Calculated properties

Compound; Symmetry; Theory; Result
Nd7O5(SeO3)4Cl3; P-1; r²SCAN; "shortest Se–O bond length 1.67 Å; shortest Nd–O bond length 2.32 Å; shortest Nd–Cl bond length 2.90 Å"
monoclinic W3ZrCs2O12; C2; r²SCAN; "shortest W–O bond length 1.79 Å; shortest Zr–O bond length 2.08 Å; shortest Cs–O bond length 3.13 Å"
Hf2Ta2C3; C2/m; r²SCAN; "shortest Ta–C bond length 2.16 Å; shortest Hf–C bond length 2.22 Å"
Ag2ZnSeBr2; Cmc21; r²SCAN+rVV10; "shortest Zn–Se bond length 2.37 Å; shortest Zn–Br bond length 2.49 Å; shortest Ag–Se bond length 2.54 Å"